Au (Fm-3m), Mg on Au's site at the intrinsic stacking fault on (111), relative to its site in the bulk
functional: PBEsol on rescaled r²SCAN geometries (VASP)
remark: not checked against measurements
E<sub>seg</sub> (hexagonal stacking, 1.2 Å from the fault midplane): -0.023 eV
E<sub>seg</sub> (cubic stacking, 3.6 Å from the fault midplane): -0.017 eV